Computed values

1. monoclinic Mo1 Ta1 W4 (space group P21/m), (010) slab, 8.9 Å film: hybrid DFT (HSE06) work function 4.8 eV
2. monoclinic Al2 Ge1 La8 (space group C2/m), (010) slab, 7.8 Å film: hybrid DFT (HSE06) work function 3.1 eV
3. cubic Ge1 Hf1 Ru2 (space group Fm-3m), (110) slab, 8.8 Å film: hybrid DFT (HSE06) work function 4.1 eV
4. V5Ga3 (space group I-4m2), (100) surface, 5.5 Å film: r2SCAN+SOC work function 4.5 eV
5. rhombohedral Ga2 Pd1 Sc4 Zn1 (space group R-3m), (11-20) slab, 4.7 Å film: hybrid DFT (HSE06) work function 3.6 eV
6. Ag4Al3, (100) film, about 11 Å thick ({211} on the underlying cubic axes), with Li for the outermost Ag: HSE12s work function 2.9 eV
7. tetragonal Ca1 Cu4 P2 (space group P42/mnm), (001) slab, 9.4 Å film: BLYP work function 3.6 eV
8. Al1 Cr4, (110) thin film, about 9 Å thick ({310} on the underlying cubic axes), with Mn for the outermost Cr: DFT (LDA) (remark: doubtful: the pseudopotential, basis or grid may have caused an error) work function 3.6 eV